Simulation summary

rev-vdW-DF2//r2SCAN+rVV10 gives the reaction NH3(g) → N(surface) + 3/2 H2(g) on bare Rh(100) following nitrogen adsorption, 13.9 × 10¹⁴ cm⁻² N added (1.15 nm² surface cell) (remark: r2SCAN+rVV10 missed its lab check; a rebuilt layer, which a real surface needn't reach; r2SCAN+rVV10's magnetism here may be an artefact) an avg. reaction energy, zero to current coverage of 0.99 eV.
r2SCAN+rVV10 predicts that the band of the antisymmetric C-H stretch of CH2 bonded to C and N (2 modes per cell) at the reacting site after the step O-H* + SiMe3(NEt2) → O-SiMe2(NEt2)* + CH4 on a-SiO2 terminated by OH at an areal density of 4.1 nm⁻² (cell area 1.5 nm²) (remark: such values missed their lab check in r2SCAN+rVV10; one small patch, and a learned potential made the glass; the product may have lower forms) has an ω_harm (lowest mode of the band) of 3042 1/cm and a harmonic wave number of the uppermost mode in the band of 3060 1/cm.
r2SCAN on HSE06 geometries gives substitutional beryllium neighboring substitutional germanium in cubic C (carbon) in Fd-3m (charge -1, spin 1/2, about C3v symmetry, nucleus: C with 3 C at 1.51 to 1.52 Å and 1 Ge at 1.80 Å, 1.8 Å from the atom with the most spin, mean of 3 alike) an atomic spin population (Voronoi partitioning) of 0.024 electrons.
optB88-vdW//rev-vdW-DF2 gives N(ads) on Mo(110) with 2.3 C5H4Et(ads) per nm² already present (surface cell area 1.75 nm²) (remark: the same calculation in rev-vdW-DF2 missed its lab check on clean surfaces) a formation energy relative to NH3(g) and H2(g) of -0.99 eV.